Calculated properties

According to r2SCAN, an O atom (bonded to 3 In and 1 Ga; 3.84 Å from the defect) at interstitial H (charge -1; as H on metal; nearest metals Zn at 1.9 Å, In at 1.9 Å, In at 2.1 Å, In at 3.1 Å and In at 3.2 Å) in amorphous mixed oxide of indium, gallium and zinc in the atomic proportions 3:1:1 (remark: such values missed their lab check; a learned potential made the glass; usually not the lowest form at this charge; includes a lasting rearrangement of the glass) has a ¹⁷O NMR quadrupolar coupling parameter C_Q of 2.67 MHz and an electric-field-gradient (EFG) asymmetry η of 0.32.

According to PW6B95-D3(BJ)//ωB97X-D3(BJ), gas-phase ligand exchange between IrH2F4 and AlH3 to form IrH3F3 and AlH2F (remark: not checked against measurements; a species has a lower, rearranged form; strong spin-orbit coupling is left out; a species is a high-lying quartet, not what would really form) has a reaction enthalpy ΔHr (298 K) of -116.2 kJ mol⁻¹.

According to r2SCAN molecular dynamics, one impact of a neutral 75 eV Ar atom on fluorinated monoclinic HfO2(-111) with 18.3 × 10¹⁴ F atoms/cm² (incident along the normal, aimed at a point 0.1 Å from the middle of the widest gap between the top atoms, on a line that passes 1.73 Å from F 1.0 Å above the top and 1.85 Å from F 0.3 Å above the top, slab at 0 K, depths below the host's highest atom, negative above it) (remark: one trajectory, not a mean) has a lattice kinetic energy of the slab at time 25.5 fs of 31.44 eV, a lattice kinetic energy of the slab at time 36.9 fs of 39.48 eV, a lattice kinetic energy of the slab at time 44.3 fs of 35.74 eV, a lattice kinetic energy of the slab at time 51.9 fs of 32.35 eV, a lattice kinetic energy of the slab at time 65.8 fs of 27.39 eV and a lattice kinetic energy of the slab at time 107.9 fs of 21.42 eV.

According to rev-vdW-DF2, Mo(PhMe)2 adsorbed on Mo(110) precovered with 9.1 H per nm² (1.75 nm² surface supercell) (remark: this method missed its lab check on clean surfaces) has an adsorption energy (negative values indicate binding) of -1.74 eV and an adsorption energy difference from the bare surface (positive if weaker) of 0.32 eV.